Q: What does r²SCAN molecular dynamics give for a recoiling Al atom in AlF3 (aluminum fluoride) (α-AlF3 structure, struck atom bonded to 6 F, 176-atom cell, T = 0 K, recoil along [0.3 0.7 -1 0.59] (four-index hexagonal axes), 9° off the nearest bond vector, passing 0.3 Å from the F atom 1.8 Å ahead) (remark: not checked against measurements)?
A: The threshold displacement energy (for any lasting damage) is 64.5 eV and the threshold displacement energy (for a Frenkel pair, not necessarily of the struck atom) is 64.5 eV.

Q: What does r²SCAN molecular dynamics give for a recoiling B atom in BN (boron nitride) (space group F-43m) (PKA bonded to 4 N, 184-atom supercell, T = 0 K, recoil about 3° off [100] and 53° from the direction to a bonded neighbor, impact parameter 0.2 Å with the B atom 3.6 Å ahead) (remark: not checked against measurements)?
A: The threshold displacement energy (for any lasting damage) is 34.2 eV and the threshold displacement energy (for a Frenkel pair, not necessarily of the struck atom) is 34.2 eV.

Task: estimate the r²SCAN molecular dynamics result for a recoiling Al atom in AlAs (aluminum arsenide) (space group F-43m) (PKA bonded to 4 As, 144-atom supercell, T = 0 K, recoil about 3° off [110] and 38° from the direction to a bonded neighbor, impact parameter 0.2 Å with the Al atom 4.0 Å ahead) (remark: not checked against measurements).
Answer: threshold displacement energy (for any lasting damage) 11.4 eV and threshold displacement energy (for a Frenkel pair, not necessarily of the struck atom) 11.4 eV